Computed values

Compound & System & Theory & Remark & Result \\
\hline
a-InGaZnO₄ (cooling rate 270 K/ps) & O atom (neighbours Ga at 1.86 Å (which has 5 O), Zn at 1.94 Å (4 O), In at 2.13 Å (5 O); 2.62 Å from the defect) at an O vacancy (charge 0; the missing O was bonded to 2 Ga and 1 Zn; nearest metals Zn at 1.6 Å, Ga at 1.8 Å, Ga at 1.8 Å, Zn at 3.2 Å and In at 3.4 Å), broadening = 1 eV, energy calibrated to expt. ZnO peak & r2SCAN with a full core hole & such values missed their lab check; a learned potential made the glass & oxygen K-edge photoabsorption onset (defined by σ reaching 0.25 Mb) 531.07 eV; intensity-weighted mean energy of the O K-edge absorption (528–548 eV) 538.45 eV; 1st peak energy in O K-XANES (of 3 peaks) 534.6 eV; O K-edge absorption peak energy (2nd of 3 peaks) 540.0 eV; E_peak (O K-edge absorption, peak 3 of 3) 545.5 eV \\
amorphous multicomponent oxide with In, Ga and Zn cations in a mole ratio of 5:1:3 & O atom (of a hydroxyl; neighbours Zn at 2.01 Å (which has 4 O), In at 2.17 Å (5 O), In at 2.30 Å (6 O); H at 1.002 Å; 1.0 Å from the defect) at interstitial H (charge +1; as a hydroxyl; nearest metals Zn at 2.2 Å, Ga at 2.5 Å, In at 2.7 Å, In at 2.7 Å and In at 2.7 Å), broadening = 1 eV, energy calibrated to expt. ZnO peak & LAK with a full core hole on r2SCAN geometries & such values missed their lab check; a learned potential made the glass; the structure isn't a minimum in HSE06 & oxygen K-edge photoabsorption onset (defined by σ reaching 0.25 Mb) 533.17 eV; intensity-weighted mean energy of the O K-edge absorption (528–548 eV) 539.54 eV; 1st peak energy in O K-XANES (of 2 peaks) 536.1 eV; O K-edge absorption peak energy (2nd of 2 peaks) 539.9 eV \\